Computed values

[revTPSS] Al2Y (I4/mmm), lattice fixed to that of Mg2Y: density of states within about 0.2 eV of the Fermi level = 0.916 states/eV per atom, mean Fermi velocity = 5.094 10⁵ m/s
[r²SCAN] ZrPdAl (P6_3/mmc): density of states within about 0.2 eV of the Fermi level = 0.445 states/eV per atom, Drude plasma energy (mean over directions) = 4.569 eV, Drude plasma energy (in the basal plane) = 3.962 eV, Drude plasma energy (along c) = 5.587 eV, resistivity times mean free path, ρλ (mean over directions) = 14.14 10⁻¹⁶ Ω m², resistivity times mean free path, ρλ (in the basal plane) = 18.08 10⁻¹⁶ Ω m²
[HISS] MnRu2Bi (Fm-3m): density of states within about 0.2 eV of the Fermi level = 0.255 states/eV per atom, spin polarisation near the Fermi level = 36.84 %, largest spin moment on one atom = 4.341 μB
[GGA-PBEsol] PtCoO2 delafossite, +1.5% shear deformation between [1-100] and [11-20]: density of states within about 0.2 eV of the Fermi level = 0.177 states/eV per atom, mean Fermi velocity = 6.194 10⁵ m/s, Drude plasma energy (mean over directions) = 4.614 eV, resistivity times mean free path, ρλ (mean over directions) = 20.81 10⁻¹⁶ Ω m², energy relative to the unstrained cell = 0.715 meV/atom, shear stress = 1.558 GPa
[GGA-PBEsol] Al5N2P2As (R3m): density of states within about 0.2 eV of the Fermi level = 0.077 states/eV per atom
[rSCAN] Hf2Ti2O (P4/mmm), uniaxial [110] strain of +1%: density of states within about 0.2 eV of the Fermi level = 0.703 states/eV per atom, energy relative to the unstrained cell = 0.770 meV/atom, uniaxial stress, positive in tension = 2.234 GPa
[optB88-vdW] Ru2Si (Fm-3m), 12 GPa: density of states within about 0.2 eV of the Fermi level = 1.056 states/eV per atom, mean Fermi velocity = 5.093 10⁵ m/s
[r²SCAN-L] Hf2WN3 (Immm), on the lattice of Hf2CrN3: density of states within about 0.2 eV of the Fermi level = 0.322 states/eV per atom